[r²SCAN] amorphous form of Ga2O3, Ga atom (neighbours O at 1.78, 1.80, 1.87 and 1.90 Å; nearest metal Ga at 2.99 Å; 2.41 Å from the defect) at interstitial H (charge +1; as a hydroxyl; nearest metals Ga at 2.4 Å, Ga at 2.4 Å, Ga at 2.8 Å, Ga at 3.0 Å and Ga at 3.3 Å) (remark: not checked against measurements; a learned potential made the glass; without the cell's charged background, about 0.2 eV higher per unit of positive charge; with the core hole its sign may differ): initial-state Ga 1s binding energy relative to the average for gallium in the defect-free film = 0.29 eV, initial-state Ga 1s core-level binding energy shift relative to the same atom in the defect-free structure = 0.43 eV